| crystal | symmetry | system | method | remark | result | measured |
|---|---|---|---|---|---|---|
| C10H10Cl2HgN6O2 | #2 | - | r2SCAN+D3(BJ)-ATM | - | formation energy -0.3 eV per atom | - |
| HfCr3C2N2 | #166 | - | PBEsol+SOC | not the ground state | magnetic moment 0.7 μB per atom | - |
| TiAl2 | #141 | under biaxial strain of -0.75% in the (001) plane | DFT-PBEsol | - | density of states within about 0.4 eV of the Fermi level 0.456 states/eV per atom; energy relative to the unstrained cell 1.506 meV/atom; mean in-plane stress, positive in tension -1.894 GPa | - |
| GeSe2 | Fdd2 | +2.4% biaxial strain in the (100) plane | DFT (r2SCAN) | - | lattice constant a 12.25 Å; lattice constant b 24.45 Å; lattice constant c 7.558 Å; density 4.059 g/cm³; mean distance to the nearest neighbour 2.372 Å; shortest distance from Se to its first shell of neighbours 2.364 Å | unstrained GeSe2 (layered, α-GeS2 type, P21/c): density = 4.39 g/cm³ |
| UPdSn | #194 | - | hybrid DFT (HSE06) | - | formation energy -0.8 eV per atom | - |
| ReCl4 | #65 | - | BEEF-vdW | - | magnetic moment 0.0 μB per atom | - |
| Ti7Co | #200 | - | MACE-MPA-0 (machine-learned potential) | - | formation energy 0.0 eV per atom | - |
| Y3Pd2In3 | #189 | under biaxial strain of -1.6% in the (0001) plane | r2SCAN+D3(BJ) | - | volume 23 Å³ per atom | - |